First-principles data

formula & space group & system & theory & work function [eV] \\
\hline
(001) TaNbC₂ surface & I4₁/amd & 6.7 Å slab & GGA-PBEsol & 3.59 \\
(101̄0) Sr₂PtIn₆ surface & P3̄m1 & 5.7 Å slab & GGA-PBEsol & 2.92 \\
(010) sodium nickel oxide surface & Pmmn & 4.5 Å slab & r²SCAN & 4.12 \\
(100) SmNi₂Ge₂ surface & I4/mmm & 4.1 Å slab & GGA-PBEsol & 3.97 \\
(100) SrPd₂Bi surface & Pna2₁ & 11.6 Å slab & r²SCAN & 2.76 \\
Ba2Ag3In6 & P-62m & (10-10) surface, 14.9 Å film & HSE & 2.97 \\
(010) barium monosilicide surface & Pnma & 8.1 Å slab & MVS & 2.60 \\
Fe3Pd5 & P4/mmm & (110) surface, 7.6 Å film & HSE & 4.50 \\
Y6In3O2 & I4/mmm & (101) surface, 4.6 Å film & GGA-PBEsol & 2.78 \\
(110) Pt₈Ge surface & I4/mmm & 11.7 Å slab & GGA-PBEsol & 5.63 \\
MgZr5Zn4 & P4/mmm & (101) surface, 13.0 Å film & r2SCAN+SOC & 3.89 \\
Ba₃SnCl₂ & - & (010) slab, around 10 Å in thickness, indices relative to the ordered structure's axes, outermost Ba exchanged for Pb & r²SCAN & 4.20 \\
(101̄1) Ir₄Ni surface & R3̄m & 9.3 Å slab & HSE & 5.21 \\
Co₅Ni₂ & - & (001) slab, around 11 Å thick, {210} surface in the parent cubic setting, substitutional Cu on the outermost Co sites & r²SCAN & 4.42 \\
(110) NdIrP surface & I4₁md & 4.3 Å slab & r²SCAN & 3.07 \\
(110) Cr₃Si₄ surface & I4/mmm & 10.7 Å slab & r²SCAN & 4.44 \\